First-principles data

With r2SCAN, we obtain for lithium on the cadmium site in CdHg2STe2 (Cm) (1 in 6) a cell length a of 7.719 angstrom, a b of 13.33 angstrom, a length of lattice vector c of 7.337 angstrom, a mean dopant–neighbour distance over the 4 closest atoms of 2.624 angstrom and a volume change per atom of -1.257 %.
Calculations on TaVW4 (P4/mmm) with r2SCAN yield a cell length a of 3.155 angstrom and a length of lattice vector c of 9.476 angstrom.
Calculations on iridium on the lead site (site 1 of 2) in red lead (Pbam) (1 in 12) with r2SCAN yield a cell length a of 6.903 angstrom, a b of 9.823 angstrom, a length of lattice vector c of 3.407 angstrom, a mean dopant–neighbour distance over the 6 closest atoms of 2.010 angstrom and a volume change per atom of -3.185 %.
Calculations on Cd substituting for Nb (site 3 of 3) in 4H-NbSe2 (P-6m2) (1 in 12) with r²SCAN+D3(BJ) yield a cell length a of 3.491 angstrom, a length of lattice vector c of 25.36 angstrom, a mean dopant–neighbour distance over the 6 closest atoms of 2.810 angstrom and a volume change per atom of 1.871 %.
Calculations on Pd substituting for Hf in rock-salt HfC (Fm-3m) (1 in 16) with r2SCAN yield a cell length a of 4.630 angstrom, a mean dopant–neighbour distance over the 6 closest atoms of 2.337 angstrom and a volume change per atom of -0.688 %.
With r2SCAN, we obtain for Pt7Ag5 (Pmm2) a cell length a of 2.776 angstrom, a b of 8.456 angstrom and a length of lattice vector c of 8.152 angstrom.
With r2SCAN, we obtain for germanium on the silicon site (6-fold site) in CoSi4Ti (R-3m) (1 in 16) a cell length a of 3.634 angstrom, a length of lattice vector c of 22.92 angstrom, a mean dopant–neighbour distance over the 6 closest atoms of 2.420 angstrom and a volume change per atom of 0.817 %.
Calculations on In2S5Si (P1) with HSE06 yield a cell length a of 6.207 angstrom, a b of 6.412 angstrom, a length of lattice vector c of 6.427 angstrom, a mass density of 3.081 g/cm^3, a mean distance to the closest neighbouring atom of 2.218 angstrom and an average distance from Si to its 4 nearest neighbors of 2.139 angstrom.
Calculations on lead on the tin site in BaLa2O6Sn (P21/c) (1 in 4) with HSE06 yield a cell length a of 5.862 angstrom, a b of 6.345 angstrom, a length of lattice vector c of 10.56 angstrom, a mean dopant–neighbour distance over the 6 closest atoms of 2.178 angstrom and a volume change per atom of 1.155 %.
With r2SCAN, we obtain for Ti6CO2 (Pnnm) a cell length a of 4.771 angstrom, a b of 5.206 angstrom, a length of lattice vector c of 8.974 angstrom, a mass density of 4.935 g/cm^3, a mean distance to the closest neighbouring atom of 2.100 angstrom and a min. internuclear distance of 2.093 angstrom.
With r2SCAN, we obtain for ordered Ba0.5Ca0.5O (Pnma) a cell length a of 6.256 angstrom, a b of 3.713 angstrom and a length of lattice vector c of 12.13 angstrom.
With r2SCAN, we obtain for zinc on the niobium site (12-fold site) in B2Nb3 (P4/mbm) (1 in 18) a cell length a of 6.183 angstrom, a length of lattice vector c of 3.290 angstrom, a mean dopant–neighbour distance over the 12 closest atoms of 2.724 angstrom and a volume change per atom of -0.930 %.